Simulation summary

We ran DFT-HSE06 on tetragonal TiNbWAl (space group P4mm, #99) and found that its wavenumber of the lowest-lying optical phonon at the Brillouin zone centre (negative if imaginary) is 145.0 1/cm.
When tetragonal Ga4BiSb3 (space group I4mm, #107) is calculated with HSE06+D3(BJ), the formation energy from the elements is 0.02 eV per atom.
We ran DFT-r2SCAN on rhombohedral InGa5BAs7 (space group R3m, #160) and found that its formation energy from the elements is -0.28 eV per atom.
When tetragonal Ga2CS (space group I-42d, #122) (-2.4% biaxial strain in the (100) plane) is calculated with r2SCAN+D4, the calculated E_gap is 1.85 eV.
We ran PBEsol+U on orthorhombic Cs2NaLiMn2Te4 (space group C222, #21) (remark: not the ground state) and found that its electron effective mass is 0.18 m_e.
We ran MACE-MPA-0 (machine-learned potential) on NiCrF6 (space group R-3) and found that its wavenumber of the lowest-lying optical phonon at the Brillouin zone centre (negative if imaginary) is 93.82 1/cm.
We ran DSH on orthorhombic Mg3ZnO4 (space group Imm2, #44) and found that its calculated smallest direct gap is 6.139 eV.
We ran DFT-r2SCAN on rhombohedral Pt3In4 (space group R-3m, #166) and found that its formation energy from the elements is -0.53 eV per atom.
When hexagonal AlB2 (aluminium diboride) (space group P6/mmm, #191) is calculated with DFT-PBEsol, the formation energy from the elements is -0.07 eV per atom. Measurements on AlB2 (P6/mmm) find a formation enthalpy of -16 kcal/mol (298 K).
When monoclinic AlSiTe3 (space group C2/m, #12) (on the lattice of InSiTe3) is calculated with r2SCAN+rVV10, the average nearest-neighbor distance ⟨d_NN⟩ is 2.562 Å and the mean bond length between the Al site and its 6 nearest neighbours is 2.884 Å.
We ran r2SCAN+D3(BJ)-ATM on tetragonal NaAg4Br5 (space group I4/mmm, #139) and found that its electron effective mass is 0.24 m_e.
We ran LC-ωPBE on Rb2VF4 (space group I4/mmm) and found that its bulk modulus B is 42 GPa.
We ran SevenNet-l3i5 (machine-learned potential) on tetragonal Nb2MoCo (space group P4/mmm, #123) (remark: without LO-TO splitting) and found that its highest phonon wavenumber at q = 0 (without LO–TO splitting) is 217 1/cm.
We ran rVV10 on trigonal Ti3S4Te2 (space group P3m1, #156) and found that its V/N is 22.4 Å³/atom.
When tetragonal ScHf2Cu3 (space group P4/mmm, #123) (on the lattice of ScHf2Rh3) is calculated with DFT-PBEsol, the density of states N(E) averaged over approximately E_F ± 0.2 eV is 1.145 states/eV per atom, the polarization-averaged intraband plasma energy is 4.344 eV, the Drude plasma frequency for light polarized in the basal plane is 4.462 eV, the intraband plasma frequency ω_p (E ∥ c) is 4.099 eV, the orientation-averaged ρλ product is 9.246 10⁻¹⁶ Ω m² and the resistivity–mean free path product in the basal plane is 8.274 10⁻¹⁶ Ω m².
When orthorhombic TiTa2C3 (space group Immm, #71) (on the lattice of HfTa2C3) is calculated with WC, the density of states N(E) averaged over approximately E_F ± 0.2 eV is 0.325 states/eV per atom.